DFT results

Q: What does PBEsol give for Pt4Pd5Zn4 (I4/m, tetragonal)?
A: The lowest optical-branch frequency at the BZ center (negative for an imaginary mode) is 48.06 1/cm.

Task: estimate the HSE06 result for Cu2ZnSiS2Te2 (Fmm2, orthorhombic).
Answer: formation energy -0.43 eV atom⁻¹

Q: What does r2SCAN+SOC give for a neutral Hf-on-Ta antisite (site 1 of 5) in HfTa7C8 (P2/m) (32-atom cell)?
A: The density of states N(E) averaged over approximately EF ± 0.4 eV is 0.284 states/eV per atom.

Task: estimate the r2SCAN+rVV10+SOC result for neutral antisite Pd on the Ti sublattice (PdTi) (site 1 of 2) in Ti2PdSi2 (C2/m, monoclinic) (30 atoms/cell).
Answer: density of states N(E) averaged over approximately EF ± 0.4 eV 0.533 states/eV per atom

Task: estimate the r2SCAN+D3(BJ)-ATM result for a (110)-oriented surface of vacancy-ordered double perovskite Rb2PdBr6 (slab thickness = 14.6 Å).
Answer: calculated electronic band gap 0.73 eV

Task: estimate the r2SCAN result for Cs4BeAs2 (R-3m, rhombohedral).
Answer: reciprocal of the direction-averaged inverse hole effective mass 1.305 m_e, polycrystalline shear modulus in the Voigt-Reuss-Hill approximation 6.10 GPa, aggregate Young's modulus Y (VRH) 15.96 GPa, C11 23.40 GPa, C12 11.49 GPa and C13 5.80 GPa

Q: What does PBEsol give for the (11-20) surface of LaRuSbO6 (P312) (5.3 Å film)?
A: The CBM depth below vacuum is 5.38 eV.

Task: estimate the HSE06 result for a (11-20)-oriented surface of SrCa2N2 (P-3m1, trigonal) (slab thickness = 7.9 Å).
Answer: ionisation energy 3.03 eV

Task: estimate the r2SCAN result for a (111)-oriented surface of TiRh3 (Pm-3m, cubic) (slab thickness = 11.0 Å).
Answer: density of states N(E) averaged over approximately EF ± 0.2 eV 0.943 states/eV per atom

Q: What does PET-OMat-S (machine-learned potential) give for V4MnMo3 (Im-3m, cubic)?
A: The polycrystalline shear modulus in the Voigt-Reuss-Hill approximation is 66.04 GPa, the aggregate Young's modulus Y (VRH) is 179.9 GPa, the highest Γ-point phonon frequency of the simulation cell is 303.5 1/cm, the mixing energy relative to VMo and VMn in the Pm-3m structure is 39.56 meV/atom, the ν_VRH is 0.362 and the polycrystalline longitudinal elastic wave velocity vl is 6.113 km s⁻¹.

Q: What does HSEsol give for a (110)-oriented surface of TiV2 (I4/mmm, tetragonal) (slab thickness = 8.6 Å) (remark: doubtful: it includes the strain energy of another functional's geometry)?
A: The E_surf is 2.54 J/m^2.

Task: estimate the PBEsol result for neutral antisite Zn on the Sc sublattice (ZnSc) in ScZnCrO4 (Imma, orthorhombic) (28 atoms/cell) (remark: doubtful).
Answer: M_tot per cell 0.000 Bohr magnetons and largest atomic spin magnetic moment 2.231 Bohr magnetons

Task: estimate the PBEsol result for a (110)-oriented surface of ordered GeSe0.25Te0.75 (P2/c, monoclinic) (slab thickness = 10.4 Å) (remark: doubtful: the cells may differ in a second way, such as a distortion that only some of them made, so their differences needn't come from the stated change).
Answer: CBM depth below vacuum 3.76 eV

Q: What does optB88-vdW give for Ti3Se4 (C2/m, monoclinic)?
A: The density of states N(E) averaged over approximately EF ± 0.2 eV is 0.930 states/eV per atom.

Task: estimate the EAM (force field) result for Au3Cu2 (I4/mmm, tetragonal).
Answer: atomic volume 14.6 Å^3/atom

Task: estimate the LDA result for a (010)-oriented surface of Pb3CdSeTe3 (Cm, monoclinic) (slab thickness = 8.8 Å).
Answer: calculated lowest direct band-gap energy E_dir 0.934 eV

Q: What does r2SCAN+D3(BJ)-ATM give for a neutral vacant Sn site (VSn) (site 3 of 3) in HfSn3O8 (Cm, monoclinic) (36-atom supercell, referenced to the pure elements)?
A: The E_form is 11.96 eV.

Q: What does HSE06 give for a B substitutional on Al (BAl) (site 2 of 3) in ordered In0.5Al2.5N2As (R3, rhombohedral) (1 of 10 replaced)?
A: The ΔE_sub is 3.04 eV.

Task: estimate the r2SCAN+D3(BJ) result for an Al substitutional on Ga (AlGa) in CaRh2GaSi (I4mm, tetragonal) (1 of 5 replaced).
Answer: density of states N(E) averaged over approximately EF ± 0.4 eV 0.378 states/eV per atom

Task: estimate the r2SCAN result for a (10-10)-oriented surface of RhPdAs (P-62m, hexagonal) (slab thickness = 22.3 Å).
Answer: E_vac − EF 4.66 eV

Q: What does optB88-vdW give for a (110)-oriented surface of TlPS3 (Immm, orthorhombic) (slab thickness = 20.5 Å)?
A: The ionisation energy is 5.80 eV.

Task: estimate the optB88-vdW result for a P substitutional on S (PS) (site 2 of 5) in a sheet of ZrSn4S10 (1 of 20 replaced) (remark: doubtful).
Answer: CBM depth below vacuum 6.24 eV

Task: estimate the HSE12s result for an As substitutional on Se (AsSe) (site 4 of 4) in Mo3ReSe8 (Imm2, orthorhombic) (1 of 16 replaced).
Answer: density of states N(E) averaged over approximately EF ± 0.4 eV 0.141 states/eV per atom

Task: estimate the TM result for a (11-20)-oriented surface of RuIr3 (R-3m, rhombohedral) (slab thickness = 4.0 Å).
Answer: E_vac − EF 4.79 eV